Calculated properties

Calculations on a Fe substitutional on Si (Fe_Si) in 4H-SiC [P6₃mc] (4H polytype, charge +2, spin 1, on the hexagonal site of Si, about C3v symmetry, nucleus: C with 1 Fe at 1.91 Å and 3 Si at 1.92 to 1.93 Å, 1.91 Å from the atom with the most spin, mean of 3 alike) with r2SCAN on HSE06 geometries (remark: may be spin-contaminated; in a test radical the isotropic part was over 25% off the all-electron value) yield a ¹³C Fermi contact term a of -9.59 MHz and an anisotropic ¹³C HFC A_aniso (A∥ = A_iso + 2A_aniso) of -3.18 MHz.